DFT results

crystal  space group  system  theory  remark  result
RuCo  R-3m  (11-20) surface, 3.9 Å film  GGA-PBEsol  not the ground state  near-Fermi-level density of states (DOS, window half-width ≈ 0.2 eV) 1.897 states/eV per atom; degree of spin polarisation around E_F -20.89 %; maximum local spin moment 1.489 Bohr magnetons
ordered Hf0.5Ti0.5SSe  Pm, #6  two-dimensional (2D) nanosheet, 1-layer  DFT-LDA  doubtful  near-Fermi-level density of states (DOS, window half-width ≈ 0.2 eV) 0.144 states/eV per atom